Crystal	Space group	Method	Result
Ti2TaAlC2	P63/mmc, #194	r2SCAN	titanium 3d occupation number per atom 2.8; occupied Ti 3d band centre relative to E_F -2.58 eV; tantalum 5d occupation number per atom 3.8; aluminum 3p occupation number per atom 2.3; occupied Al 3p band centre relative to E_F -2.57 eV; carbon 2p occupation number per atom 3.3
NiCuAl	Cmcm, #63	r2SCAN	real part of the relative permittivity at 633 nm -8.3; imaginary relative permittivity (2nk) at 633 nm 9.9
Sc2MgHf	R3m, #160	r2SCAN	calculated band gap 0.00 eV
β-hafnium molybdate	C2/c, #15	HSE06	calculated band gap 4.38 eV